Simulation summary

| crystal | system | method | remark | result |
|---|---|---|---|---|
| reaction Ti(NH2)(Cp)* + H* → Ti(NH2)* + CpH* on N/Ti-terminated TiN(100) | - | r²SCAN+rVV10//rev-vdW-DF2 | this method puts whole depositions too far uphill | ΔE<sub>rxn</sub> (species adsorbed separately) 2.51 eV |
| otherwise hydrogen-covered, 2×1-reconstructed (001) surface of silicon | reaction CH2CH(CH3)2* → H* + CH2C(CH3)2(g) (β-hydride elimination; the group's β H atom goes to the Si atom that bore the alkyl) at the two atoms of one dimer (Si-CH2CH(CH3)2 and Si-H), in-plane supercell area of 2.36 nm² | r²SCAN+rVV10 | not checked against measurements | reaction energy to the separated products 1.48 eV; reaction energy (to the adsorbed products, before desorption) 1.29 eV; energy of desorption of the volatile reaction product 0.19 eV |
| the reaction Mo(N(CH3)2)4* + H* → Mo(N(CH3)2)3* + HN(CH3)2* on Mo(110) | - | r²SCAN+rVV10//rev-vdW-DF2 | this method puts whole depositions too far uphill | ΔE<sub>rxn</sub> (species adsorbed separately) -0.75 eV |
| NiAl(110) with 1.1 F per nm² on its terrace | etch step *Ni + *F → NiF(g) (the Ni is an adatom, and takes F from the terrace), surface area of 0.92 nm² per cell | RPBE//r²SCAN+rVV10 | not checked against measurements; another form of the site takes a further ligand with no barrier; the open-shell product is less sure | reaction energy including product desorption 3.26 eV |
| loss of one H atom from adsorbed CHCHCHCCHCO to the Ir(111) surface, leaving CCHCHCCHCO* and H* | - | optB88-vdW//rev-vdW-DF2 | not checked against measurements | ΔE<sub>rxn</sub> (species adsorbed separately) 0.05 eV |
| Ta(CH<sub>3</sub>O)<sub>3</sub>(NH<sub>3</sub>)(ads) → Ta(CH<sub>3</sub>O)<sub>2</sub>(NH<sub>3</sub>)(ads) + CH<sub>3</sub>O(ads) on ε-TaN(10-11) (N termination) | - | r²SCAN+rVV10//rev-vdW-DF2 | this method puts whole depositions too far uphill | ΔE<sub>rxn</sub> (species adsorbed separately) -0.61 eV |
| MoCl* + * → Mo* + Cl* on Si-terminated Mo<sub>3</sub>Si(110), with * a surface site | - | rev-vdW-DF2 | this method puts whole depositions too far uphill | ΔE<sub>rxn</sub> (species adsorbed separately) 0.91 eV |
| Ge(100)-(2×1), with one H on each dimer atom | reaction Ge-H* + BCl3 → Ge-BCl2* + HCl, 1.28 nm² cell | rev-vdW-DF2//r²SCAN+rVV10 | not checked against measurements | reaction energy with the products still adsorbed, referenced to the separated reactants 0.30 eV; overall reaction energy, separated reactants to separated products 0.47 eV; ΔE<sub>des</sub> (gaseous product) 0.17 eV |
| disordered RuO<sub>2</sub> on Ru(0001) with an OH density of 3.8 nm⁻² (ruthenium native-oxide model) | reaction O-H* + HfCl4 → O-HfCl3* + HCl at a full inhibitor layer of acetylacetone (enol) (bound by Hacac + OH* → C5H7O2* + H2O; 2.5 per nm²), less one molecule per cell,, A = 1.57 nm² per cell | rev-vdW-DF2//r²SCAN+rVV10 | not checked against measurements; its electronic state is in doubt; one patch of a glass that a learned potential made | overall reaction energy, separated reactants to separated products -1.41 eV |
| the reaction HI* + O* → OH* + I* on W(110) | - | optB88-vdW//rev-vdW-DF2 | not checked against measurements | ΔE<sub>rxn</sub> (species adsorbed separately) -1.10 eV |
| cyclo[CH(SiI)CHCHCHCH](ads) → C5H5(ads) + SiI(ads) over Si-terminated TaSi<sub>2</sub> (10-12) | - | r²SCAN+rVV10//rev-vdW-DF2 | not checked against measurements | ΔE<sub>rxn</sub> (species adsorbed separately) -0.11 eV |
| amorphous Al<sub>2</sub>O<sub>3</sub> surface bearing 7.2 OH groups per nm² | reaction O-H* + MoO2Cl2 → O-MoO2Cl* + HCl at a full inhibitor layer of butylamine (bound by BuNH2 + OH* → C4H10N* + H2O; 3.6 per nm²), less one molecule per cell,, A = 1.11 nm² per cell | HSE06-D3(BJ)//r²SCAN+rVV10 | not checked against measurements; one patch of a glass that a learned potential made; the slab has a lower form | reaction energy with the products still adsorbed, referenced to the separated reactants -1.30 eV |
| Hf(NH<sub>2</sub>)Cl<sub>2</sub>* → HfCl<sub>2</sub>* + NH<sub>2</sub>* on Hf/N-terminated HfN(100) | - | optB88-vdW//rev-vdW-DF2 | this method puts whole depositions too far uphill; the program warned about an electronic state | ΔE<sub>rxn</sub> (species adsorbed separately) 0.41 eV |
| β-Si3N4(0001) with 6.0 OH and 6.0 NH per nm², carrying the product of Mo(CO)6 → Mo(CO)5* + CO | reaction Mo(CO)5* + H2 → Mo(CO)5(H2) (which leaves the surface), A = 1.50 nm² per cell | ωB97M-V//r²SCAN+rVV10 | not checked against measurements; the slab has a lower form | reaction energy with the products still adsorbed, referenced to the separated reactants -0.18 eV; overall reaction energy, separated reactants to separated products 0.43 eV; ΔE<sub>des</sub> (gaseous product) 0.61 eV |
| CH<sub>3</sub>CH<sub>2</sub>CH<sub>3</sub>(ads) → CH<sub>3</sub>CHCH<sub>3</sub>(ads) + H(ads) on NiSi(111) with mixed Ni/Si termination | - | optB88-vdW//rev-vdW-DF2 | not checked against measurements | ΔE<sub>rxn</sub> (species adsorbed separately) -0.86 eV |
| a-SiOC (9 at.% C, H-free, Si<sub>42</sub>C<sub>10</sub>O<sub>64</sub> supercell) | reaction Si-O + HF → Si-F + H-O of one molecule with one Si-O bond, single reaction site picked for a low TS: breaking bond 1.67 Å, first shell of attacked Si 4 O, first shell of leaving O 2 Si, angle at leaving atom 133° | r²SCAN on r²SCAN+rVV10 geometries | the same calculation in r2SCAN+rVV10 missed its lab check on reaction energies; the glass is a bond-switching model | reaction energy relative to the gas-phase molecule and the pristine glass (negative = exothermic) -1.74 eV |
| AlH<sub>3</sub>(N(CH<sub>3</sub>)<sub>3</sub>)* → AlH<sub>3</sub>* + N(CH<sub>3</sub>)<sub>3</sub>* on the Ni(111) surface | - | optB88-vdW//rev-vdW-DF2 | this method puts whole depositions too far uphill | ΔE<sub>rxn</sub> (species adsorbed separately) 0.70 eV |
| clean Ru(10-10) surface | etch step CCl4(g) → CCl (on 3 Ru) + 3 Cl (each on 2 Ru) (CCl4 breaking its C-Cl bond), surface area of 0.92 nm² per cell | r²SCAN+rVV10 | not checked against measurements; its electronic state is in doubt; r2SCAN+rVV10's magnetism here may be an artefact | energy of the product relative to the separated reactants -8.61 eV |
| SiO<sub>2</sub> (amorphous, Si:OH = 6:1, model formula Si<sub>36</sub>O<sub>75</sub>H<sub>6</sub>) | reaction Si-OH + HF → Si-F + H2O of one molecule with one Si-OH bond, averaged over 3 representative bonds | rev-vdW-DF2 on r²SCAN+rVV10 geometries | the same calculation in r2SCAN+rVV10 missed its lab check on reaction energies; the glass is a bond-switching model | ΔE<sub>rxn</sub> (vs. free molecule + empty glass, by-product removed to the gas phase, negative = favourable) -0.23 eV |
| the reaction CH2C* → CH2* + C* on Al-terminated RuAl(100) | - | RPBE//rev-vdW-DF2 | not checked against measurements | ΔE<sub>rxn</sub> (species adsorbed separately) 0.34 eV |
| InGaZnO<sub>4</sub> glass | reaction Ga-O + H2 → Ga-H + H-O of one molecule with one Ga-O bond, at one 1.86 Å bond picked as typical, with the attacked Ga bonded to 4 O, and the leaving O to 2 Ga, 1 Zn and 1 In at angles of 83°, 98° and 116° to the bond | r²SCAN+rVV10 | this method missed its lab check on reaction energies; a learned potential made the glass; other bonds change too; the search is unsure in glasses with a metal; reducing the cations instead may be far more favourable; the attacked bond doesn't fully break | reaction energy relative to the gas-phase molecule and the pristine glass (negative = exothermic) 0.60 eV |
| SiF<sub>2</sub>* → SiF* + F* on the Si-terminated CoSi<sub>2</sub>(111) surface | - | rev-vdW-DF2 | not checked against measurements | ΔE<sub>rxn</sub> (species adsorbed separately) 0.29 eV |
| hydroxylated monoclinic HfO<sub>2</sub>(-111) with 2.3 terminal and 2.3 bridging OH/nm² | reaction O-H* + HfI4 → O-HfI3* + HI (first ligand exchange), A = 1.31 nm² per surface cell | r²SCAN+rVV10 | not checked against measurements | reaction energy ΔE, separated reactants → separated products -1.57 eV; reaction energy from separated reactants to separated products, best site found -2.18 eV; reaction energy excluding product desorption (separated reactants to adsorbed products) -2.29 eV; desorption energy of the volatile product 0.72 eV |
| surface decomposition of SiHCl* to SiCl* + H* on the Si termination of tetragonal-phase WSi<sub>2</sub>(112) | - | optB88-vdW//rev-vdW-DF2 | not checked against measurements | ΔE<sub>rxn</sub> (species adsorbed separately) -0.15 eV |